compound  space group  functional  result
Cd₄SF₆  P4₂/nmc, No. 137  r²SCAN with spin–orbit coupling  spin-orbit-induced spin splitting in the valence band 0.00 meV; spin-splitting coefficient αVB 0.00 eV Å; spin splitting of the conduction band 0.00 meV; conduction band spin splitting parameter αc 0.00 eV Å
Sr₆CrRu₂O₁₂  C2/m, No. 12  r²SCAN+U  spontaneous magnetization 0.082 T; degree of spin polarisation at the Fermi energy -100 %
YbRhIn₂  Cmcm, No. 63  r²SCAN  Yb 5d PDOS at EF (states/eV/Yb atom) 0.32; Yb 4f PDOS at EF (states/eV/Yb atom) 1.35; Rh 4d PDOS at EF (states/eV/Rh atom) 0.46; In 5s PDOS at EF (states/eV/In atom) 0.040; In 5p PDOS at EF (states/eV/In atom) 0.35
Ba₃RhBi  Pm3̄m, No. 221  r²SCAN+rVV10  unscreened Drude ħω_p 1.99 eV; ħω of the lowest plasmon 8.03 eV; opaque-surface solar absorptance α_sol 56 %; visible light transmittance of a 10 nm film 31 %; mean imaginary dielectric constant ε₂ due to interband transitions at wavelengths of 800 to 2500 nm 13
Ba₄La₂Cu₂O₉  P4̄n2, No. 118  HSE06  computed VBM–CBM gap 3.5 eV
MgHfO₃ (magnesium hafnate)  Cmcm, No. 63  r²SCAN  shortest Mg–O distance 2.03 Å; shortest Hf–O distance 2.05 Å
Tl₂PuO₂Cl₄  C2/m, No. 12  r²SCAN+rVV10 shifted to the HSE06 gap  computed optical absorption onset relative to Eg 0.10 eV; direct absorption onset at α = 10 μm⁻¹ 3.53 eV; direct absorption coefficient at 589 nm 0.00 per μm; ideal solar cell efficiency for a 0.5 μm thick absorber with direct absorption only 16.4 %
SnF4  I41/amd  r²SCAN  elastic stiffness C11 265 GPa; elastic stiffness C12 49.4 GPa; elastic stiffness C13 44.8 GPa; elastic stiffness C33 71.8 GPa; elastic stiffness C44 31.8 GPa; elastic stiffness C66 34.2 GPa